Calculated properties

| Formula | Symmetry | Case | Functional | Remark | Result |
|---|---|---|---|---|---|
| corundum (aluminum oxide) | - | mercury-on-aluminum substitution, net spin 1 μB at charge -2 and 0 μB at charge -3 | HSE06 | such energies were too low in their lab check | vertical defect-to-conduction-band transition energy, initial charge -3 2.13 eV; vertical emission energy for radiative hole capture at charge state -3 5.98 eV |
| quartz (silica) | P3_221 | complex of a phosphorus-on-silicon substitution and a phosphorus-on-silicon substitution, net spin 0 μB at charge +2 and 1 μB at charge +1 | HSE06 | one charge is never the lowest (negative U); the pair isn't bound at some charges; such energies were too low in their lab check | vertical defect-to-conduction-band transition energy, initial charge +1 6.86 eV; vertical emission energy for radiative hole capture at charge state +1 0.96 eV |